Calculated properties

the reaction SiH2I* → SiHI* + H* on Si-terminated HfSi(210) (axes b < c < a) by harmonic transition-state theory on rev-vdW-DF2 (remark: this method missed its lab check on barriers; the barrier may be far too high, as the path may not begin at the reactant's lowest pose) → log10 k$_f$(200 °C) in s⁻¹ 8.7, log10 k$_f$(300 °C) in s⁻¹ 9.5, log10 k$_f$(400 °C) in s⁻¹ 10.0, log10 of the reverse rate coefficient in s⁻¹ per surface site at 300 °C, for unit coverages of the reacting species 9.8